Computed values

With r²SCAN+SOC, we obtain for hole carriers in NdTeCl (P4/nmm) (remark: The undoped crystal's own electrons and holes change the coefficient by 10 μV/K or more up to 10¹⁸ per cm³ at 600 K and up to 10¹⁹ at 900 K, and the second set's often at heavier doping and lower temperature too. Those values hang on the gap, and on giving electrons and holes the same relaxation time. r2SCAN usually makes a gap too narrow. In the DFT code and without spin-orbit coupling, HSE06 gives these bands a gap of 1.00 eV) a Seebeck coefficient S at T = 900 K and doping concentration 1e+18 cm⁻³ of 17 μV K⁻¹.

Calculations on holes in YCo3O6 (C2/m) with HSE06+SOC yield a Seebeck coefficient S at T = 900 K and doping concentration 1e+18 cm⁻³ of 851 μV K⁻¹, a Seebeck coefficient S at T = 900 K and doping concentration 1e+19 cm⁻³ of 652 μV K⁻¹, a Seebeck coefficient S at T = 900 K and doping concentration 1e+20 cm⁻³ of 454 μV K⁻¹ and a Seebeck coefficient S at T = 900 K and doping concentration 1e+21 cm⁻³ of 256 μV K⁻¹.

With r²SCAN+SOC, we obtain for holes in Zr2CuGe4 (Cmcm) (remark: The undoped crystal's own electrons and holes change the coefficient by 10 μV/K or more up to 10²¹ per cm³ at 300 K, up to 10²¹ at 600 K and up to 10²¹ at 900 K, and the second set's often at heavier doping and lower temperature too. Those values hang on the overlap, and on giving electrons and holes the same relaxation time) a Seebeck coefficient S at T = 900 K and doping concentration 1e+18 cm⁻³ of 12 μV K⁻¹, a Seebeck coefficient S at T = 900 K and doping concentration 1e+19 cm⁻³ of 12 μV K⁻¹, a Seebeck coefficient S at T = 900 K and doping concentration 1e+20 cm⁻³ of 12 μV K⁻¹ and a Seebeck coefficient S at T = 900 K and doping concentration 1e+21 cm⁻³ of 7 μV K⁻¹.

Calculations on holes in LiHF2 (R-3m) with HSE06+SOC yield a Seebeck coefficient S at T = 900 K and doping concentration 1e+18 cm⁻³ of 949 μV K⁻¹, a Seebeck coefficient S at T = 900 K and doping concentration 1e+19 cm⁻³ of 751 μV K⁻¹, a Seebeck coefficient S at T = 900 K and doping concentration 1e+20 cm⁻³ of 552 μV K⁻¹ and a Seebeck coefficient S at T = 900 K and doping concentration 1e+21 cm⁻³ of 354 μV K⁻¹.

Calculations on hole carriers in zinc molybdate (ZnMoO4) (C2/c) with HSE06+SOC yield a Seebeck coefficient S at T = 900 K and doping concentration 1e+18 cm⁻³ of 838 μV K⁻¹, a Seebeck coefficient S at T = 900 K and doping concentration 1e+19 cm⁻³ of 640 μV K⁻¹, a Seebeck coefficient S at T = 900 K and doping concentration 1e+20 cm⁻³ of 442 μV K⁻¹ and a Seebeck coefficient S at T = 900 K and doping concentration 1e+21 cm⁻³ of 250 μV K⁻¹.

With r²SCAN+SOC, we obtain for holes in Ni2W(CN)8 (I4/mcm) (remark: The undoped crystal's own electrons and holes change the coefficient by 10 μV/K or more up to 10¹⁸ per cm³ at 900 K, and the second set's often at heavier doping and lower temperature too. Those values hang on the gap, and on giving electrons and holes the same relaxation time. r2SCAN usually makes a gap too narrow) a Seebeck coefficient S at T = 900 K and doping concentration 1e+21 cm⁻³ of 81 μV K⁻¹.

With HSE06+SOC, we obtain for electrons in Ca5P3F (P63/mcm) a Seebeck coefficient S at T = 900 K and doping concentration 1e+18 cm⁻³ of -740 μV K⁻¹, a Seebeck coefficient S at T = 900 K and doping concentration 1e+19 cm⁻³ of -545 μV K⁻¹, a Seebeck coefficient S at T = 900 K and doping concentration 1e+20 cm⁻³ of -348 μV K⁻¹ and a Seebeck coefficient S at T = 900 K and doping concentration 1e+21 cm⁻³ of -162 μV K⁻¹.

Calculations on conduction-band electrons in tsumoite (bismuth monotelluride) with HSE06+SOC yield a Seebeck coefficient S at T = 900 K and doping concentration 1e+18 cm⁻³ of -34 μV K⁻¹ and a Seebeck coefficient S at T = 900 K and doping concentration 1e+19 cm⁻³ of -38 μV K⁻¹.

With r²SCAN+SOC, we obtain for holes in D024 HfPd3 (P63/mmc) (remark: The undoped crystal's own electrons and holes change the coefficient by 10 μV/K or more up to 10²¹ per cm³ at 300 K, up to 10²¹ at 600 K and up to 10²¹ at 900 K, and the second set's often at heavier doping and lower temperature too. Those values hang on the overlap, and on giving electrons and holes the same relaxation time. HSE06 gives these bands no gap) a Seebeck coefficient S at T = 900 K and doping concentration 1e+18 cm⁻³ of 8 μV K⁻¹, a Seebeck coefficient S at T = 900 K and doping concentration 1e+19 cm⁻³ of 8 μV K⁻¹ and a Seebeck coefficient S at T = 900 K and doping concentration 1e+20 cm⁻³ of 8 μV K⁻¹.

Calculations on hole carriers in β-indium monoselenide (P63/mmc) with HSE06+SOC yield a Seebeck coefficient S at T = 900 K and doping concentration 1e+21 cm⁻³ of 57 μV K⁻¹.

With HSE06+SOC, we obtain for conduction-band electrons in orthorhombic calcium bromide a Seebeck coefficient S at T = 900 K and doping concentration 1e+18 cm⁻³ of -666 μV K⁻¹, a Seebeck coefficient S at T = 900 K and doping concentration 1e+19 cm⁻³ of -468 μV K⁻¹, a Seebeck coefficient S at T = 900 K and doping concentration 1e+20 cm⁻³ of -278 μV K⁻¹ and a Seebeck coefficient S at T = 900 K and doping concentration 1e+21 cm⁻³ of -134 μV K⁻¹.

Calculations on electrons in Sr5P3F (P63/mcm) with HSE06+SOC yield a Seebeck coefficient S at T = 900 K and doping concentration 1e+18 cm⁻³ of -712 μV K⁻¹, a Seebeck coefficient S at T = 900 K and doping concentration 1e+19 cm⁻³ of -514 μV K⁻¹, a Seebeck coefficient S at T = 900 K and doping concentration 1e+20 cm⁻³ of -316 μV K⁻¹ and a Seebeck coefficient S at T = 900 K and doping concentration 1e+21 cm⁻³ of -129 μV K⁻¹.